Simulation summary

Within r2SCAN, CuInSeS (I212121) is found to have a nearest-neighbour Cu–S distance of 2.29 angstrom, a nearest-neighbour Cu–Se distance of 2.45 angstrom and a nearest-neighbour In–S distance of 2.52 angstrom.
Within r2SCAN, Li2TaO3 (Immm) is found to have a nearest-neighbour Ta–O distance of 2.00 angstrom and a nearest-neighbour Li–O distance of 2.02 angstrom.
Within r2SCAN, Ba2PdZrO6 (Fm-3m) is found to have a nearest-neighbour Pd–O distance of 2.01 angstrom, a nearest-neighbour Zr–O distance of 2.08 angstrom and a nearest-neighbour Ba–O distance of 2.90 angstrom.
Within r2SCAN, LiLa2HO3 (Immm) is found to have a nearest-neighbour Li–H distance of 1.78 angstrom, a nearest-neighbour Li–O distance of 1.89 angstrom and a nearest-neighbour La–O distance of 2.41 angstrom.
α-Sn2P2O7 was studied in r2SCAN, where its nearest-neighbour P–O distance equals 1.51 angstrom and its nearest-neighbour Sn–O distance equals 2.11 angstrom.
Hg2GeO4 (Fddd) was studied in r²SCAN+rVV10, where its nearest-neighbour Ge–O distance equals 1.76 angstrom and its nearest-neighbour Hg–O distance equals 2.07 angstrom.
Within r²SCAN+U, Sc7V9O24 (P1) is found to have a nearest-neighbour V–O distance of 1.96 angstrom and a nearest-neighbour Sc–O distance of 2.04 angstrom.
Within r2SCAN, Na2PtH4 (I4/mmm) is found to have a nearest-neighbour Pt–H distance of 1.64 angstrom and a nearest-neighbour Na–H distance of 2.49 angstrom.
Within r²SCAN+rVV10, Sr8P5F (I-4) is found to have a nearest-neighbour Sr–F distance of 2.95 angstrom and a nearest-neighbour Sr–P distance of 2.97 angstrom.
Within r²SCAN+rVV10, PdSiS3 (C2/m) is found to have a nearest-neighbour Si–S distance of 2.13 angstrom and a nearest-neighbour Pd–S distance of 2.33 angstrom.
CuAu-type CuInTe2 was studied in r²SCAN+rVV10, where its nearest-neighbour Cu–Te distance equals 2.57 angstrom and its nearest-neighbour In–Te distance equals 2.81 angstrom.
LiAuF6 (R-3) was studied in r2SCAN, where its nearest-neighbour Au–F distance equals 1.91 angstrom and its nearest-neighbour Li–F distance equals 2.02 angstrom.
Hf2N (P-3m1) was studied in r2SCAN, where its nearest-neighbour Hf–N distance equals 2.26 angstrom.
HgSnAs2 (I-42d) was studied in r²SCAN+rVV10, where its nearest-neighbour Sn–As distance equals 2.62 angstrom and its nearest-neighbour Hg–As distance equals 2.64 angstrom.
Within r²SCAN+rVV10, Bi2AsS2 (C2/m) is found to have an As–As nearest-neighbor distance of 2.42 angstrom and a nearest-neighbour Bi–S distance of 2.55 angstrom.
InSb3S6 (P21/m) was studied in r²SCAN+rVV10, where its nearest-neighbour In–S distance equals 2.45 angstrom and its nearest-neighbour Sb–S distance equals 2.47 angstrom.
Within r2SCAN, Ba4YCuW2O12 (P4/mmm) is found to have a nearest-neighbour W–O distance of 1.90 angstrom, a nearest-neighbour Y–O distance of 2.22 angstrom, a nearest-neighbour Cu–O distance of 2.24 angstrom and a nearest-neighbour Ba–O distance of 2.86 angstrom.
Ca2PtO4 (Pbam) was studied in r2SCAN, where its nearest-neighbour Pt–O distance equals 2.03 angstrom and its nearest-neighbour Ca–O distance equals 2.30 angstrom.
Y2HfS5 (Pnma) was studied in r2SCAN, where its nearest-neighbour Hf–S distance equals 2.51 angstrom and its nearest-neighbour Y–S distance equals 2.81 angstrom.
Within r2SCAN, PbB4O7 (Pmn21) is found to have a nearest-neighbour B–O distance of 1.42 angstrom and a nearest-neighbour Pb–O distance of 2.48 angstrom.
MnSe3O9 (Cc) was studied in r²SCAN+U, where its nearest-neighbour Se–O distance equals 1.60 angstrom and its nearest-neighbour Mn–O distance equals 2.14 angstrom.
Tl2SnO3 (Pnma) was studied in r2SCAN, where its nearest-neighbour Sn–O distance equals 2.03 angstrom and its nearest-neighbour Tl–O distance equals 2.51 angstrom.
Within r2SCAN, Ca4TbO(BO3)3 (Cm) is found to have a nearest-neighbour B–O distance of 1.37 angstrom, a nearest-neighbour Tb–O distance of 2.23 angstrom and a nearest-neighbour Ca–O distance of 2.31 angstrom.
Li6CuB4O10 (P-1) was studied in r2SCAN, where its nearest-neighbour B–O distance equals 1.34 angstrom, its nearest-neighbour Li–O distance equals 1.89 angstrom and its nearest-neighbour Cu–O distance equals 1.94 angstrom.